DFT results

Q: What does PBEsol ΔSCF on r2SCAN+rVV10 geometries give for a surface Cu atom (bonded to H and 8 Cu, and to Si of the adsorbate; 0.1 Å above the adsorbate-free surface's top heavy atom; one of 4 alike) beside reacted Si2H6 (split into 2 × SiH3 (on Cu)) on pristine Cu(100) (surface coverage 0.99 nm⁻²) (remark: its lab check passed, but had no case like this; other products may be lower)?
A: The Cu 2p3/2 core-level binding energy relative to EF (calibrated against one experimental peak) is 933.04 eV and the XPS chemical shift of Cu 2p3/2 from the substrate component is 0.23 eV.

Task: estimate the HSE06 ΔSCF on r2SCAN+rVV10 geometries result for a surface Cu atom (bonded to H and O, and to C of the adsorbate; 0.6 Å below the adsorbate-free surface's top heavy atom) beside reacted AlEt3 (split into C4H10Al (on Cu and O) and C2H5O (with O from the slab, with no bond to the surface)) on bare Cu2O(111) (coverage 0.81 per nm²) (remark: its lab check passed, but had no case like this; another termination may be more stable; the surface is metastable, as it has a lower form; its calibration, in a metal, may not carry over; other products may be lower; less sure for a transition metal in a compound).
Answer: Cu 2p3/2 BE (vs. E_vac of the adsorbate-free surface, one-point calibration to experiment) 938.21 eV